Computed values

W3MoS7Te (space group P3m1)
functional: r2SCAN+D3(BJ)
direction-averaged hole mass mh (harmonic mean): 1.146 mₑ

Ba2O6YZr (space group C2/m), (010)-plane biaxial strain: +2.25%
functional: MACE-MPA-0 (machine-learned potential)
elastic strain energy: 9.173 meV per atom
average in-plane normal stress (+ tensile, − compressive): 3.867 GPa